CoGe (Pnma) was studied in HSE06, where its density of states within about 0.4 eV of the Fermi energy equals 0.342 states/eV per atom and its highest Γ-point phonon frequency of the simulation cell equals 317.1 cm-1.
fluorite-type AuIn₂ was studied in rSCAN, where its density of states within about 0.4 eV of the Fermi energy equals 0.320 states/eV per atom.
In₂S (P3̄m1) was studied in PBEsol (remark: doubtful), where its density of states within about 0.4 eV of the Fermi energy equals 0.348 states/eV per atom.
Within PBEsol, Ba₂RuCdO₆ (C2/m) is found to have a density of states within about 0.4 eV of the Fermi energy of 0.406 states/eV per atom, a spin polarization near the Fermi level of 72.13 %, a highest Γ-point phonon frequency of the simulation cell of 727.8 cm-1 and a maximum local spin moment of 1.055 Bohr magnetons.
Within revTPSS, Hf₂Ti₂AsSb (I4mm) is found to have a density of states within about 0.4 eV of the Fermi energy of 0.621 states/eV per atom.
Within r²SCAN, YScAl₂Ge₂ (Pm) is found to have a density of states within about 0.4 eV of the Fermi energy of 0.298 states/eV per atom, a highest Γ-point phonon frequency of the simulation cell of 335.4 cm-1 and a mixing energy relative to ScAlGe and YAlGe in the Cmcm structure of 17.60 meV per atom.
Ta₂VN₃ (P6₃/mmc) was studied in HSE06, where its density of states within about 0.4 eV of the Fermi energy equals 0.253 states/eV per atom.
Within r2SCAN+SOC, HfPdPtAu (F222) is found to have a density of states within about 0.4 eV of the Fermi energy of 0.286 states/eV per atom.
Within HSE06, Sc₆CoPtCu₄ (C2/m) is found to have a density of states within about 0.4 eV of the Fermi energy of 0.461 states/eV per atom.
orthorhombic Cu₂GeSe₃ was studied in PBEsol, where its density of states within about 0.4 eV of the Fermi energy equals 0.200 states/eV per atom.
Pd9Al2Sn (P-3m1) was studied in HSE06, where its density of states within about 0.4 eV of the Fermi energy equals 0.484 states/eV per atom, its G_Hill equals 42.45 GPa, its modulus of elasticity (Hill average) equals 117.5 GPa, its highest Γ-point phonon frequency of the simulation cell equals 230.7 cm-1, its Poisson's ratio from the Hill-averaged bulk and shear moduli equals 0.384 and its polycrystalline P-wave velocity equals 4.662 km s⁻¹.
ZrSe (Cmcm) was studied in r2SCAN-L, where its density of states within about 0.4 eV of the Fermi energy equals 0.413 states/eV per atom and its relative total energy (P6̄m2 phase taken as zero) equals 95.50 meV per atom.
Within HSE06, ScGa₂ (P2₁/m) is found to have a density of states within about 0.4 eV of the Fermi energy of 0.438 states/eV per atom.
CoIrPt₈ (P4/m) was studied in rVV10, where its density of states within about 0.4 eV of the Fermi energy equals 1.419 states/eV per atom, its spin polarization near the Fermi level equals -13.86 %, its maximum local spin moment equals 2.071 Bohr magnetons and its mixing energy relative to CoPt₄ and IrPt₄ in the I4/m structure equals -5.911 meV per atom.
YSi₂ (Fddd) was studied in BEEF-vdW, where its density of states within about 0.4 eV of the Fermi energy equals 0.433 states/eV per atom.
Within HISS, Ti3GaN (Pm-3m) is found to have a density of states within about 0.4 eV of the Fermi energy of 0.730 states/eV per atom and a highest Γ-point phonon frequency of the simulation cell of 670.0 cm-1.
Within r2SCAN+rVV10, CoAlRuCu (I4/mmm) is found to have a density of states within about 0.4 eV of the Fermi energy of 0.610 states/eV per atom, a spin polarization near the Fermi level of -21.51 % and a maximum local spin moment of 1.773 Bohr magnetons.
LaNi₂As₂ (Fmmm) was studied in r²SCAN, where its density of states within about 0.4 eV of the Fermi energy equals 0.530 states/eV per atom.
Within mBEEF, Nb3Ru (P4/mmm) is found to have a density of states within about 0.4 eV of the Fermi energy of 0.673 states/eV per atom.
RhNiCu₂ (Pmm2) was studied in r²SCAN, where its density of states within about 0.4 eV of the Fermi energy equals 0.826 states/eV per atom, its spin polarization near the Fermi level equals -41.01 %, its highest Γ-point phonon frequency of the simulation cell equals 274.2 cm-1 and its maximum local spin moment equals 0.740 Bohr magnetons.
Ge₄S₃Se₃Te₂ (P3m1) (constrained to the Sn₄S₃Se₃Te₂ lattice) was studied in rVV10, where its density of states within about 0.4 eV of the Fermi energy equals 0.669 states/eV per atom.
LaCo₂BGe (I4mm) was studied in rev-vdW-DF2, where its density of states within about 0.4 eV of the Fermi energy equals 0.620 states/eV per atom.
Ag₄SnSb (P4mm) was studied in HSE06, where its density of states within about 0.4 eV of the Fermi energy equals 0.272 states/eV per atom.
Within LDA, BaAg₂VS₄ (I222) is found to have a density of states within about 0.4 eV of the Fermi energy of 0.369 states/eV per atom, a spin polarization near the Fermi level of 72.40 % and a maximum local spin moment of 0.921 Bohr magnetons.
Ca₂PdIn (Cmmm) was studied in HSE06, where its density of states within about 0.4 eV of the Fermi energy equals 0.402 states/eV per atom.
Fr₂PdPtH₄ (Amm2) was studied in PBEsol+SOC, where its density of states within about 0.4 eV of the Fermi energy equals 0.079 states/eV per atom.
Within mBEEF, LaAgPt₂Tl₂ (Cccm) is found to have a density of states within about 0.4 eV of the Fermi energy of 0.596 states/eV per atom.
Within r2SCAN+D3(BJ)-ATM, HfZr₂Au₃Ag₃Zn₃ (Imm2) is found to have a density of states within about 0.4 eV of the Fermi energy of 0.379 states/eV per atom.
CoAlGe (P4/nmm) was studied in PBEsol, where its density of states within about 0.4 eV of the Fermi energy equals 0.474 states/eV per atom, its spin polarization near the Fermi level equals 11.86 % and its maximum local spin moment equals 0.417 Bohr magnetons.
Sc₉Ni₂Pd (Immm) was studied in r²SCAN, where its density of states within about 0.4 eV of the Fermi energy equals 0.972 states/eV per atom, its highest Γ-point phonon frequency of the simulation cell equals 251.5 cm-1 and its mixing energy relative to Sc₃Ni and Sc₃Pd in the Immm structure equals 4.395 meV per atom.
CrPt₅ (P4/mmm) was studied in PBEsol, where its density of states within about 0.4 eV of the Fermi energy equals 1.201 states/eV per atom, its spin polarization near the Fermi level equals 4.82 % and its maximum local spin moment equals 0.464 Bohr magnetons.
WSi₅C₆ (P3m1) was studied in HSE06, where its density of states within about 0.4 eV of the Fermi energy equals 0.124 states/eV per atom.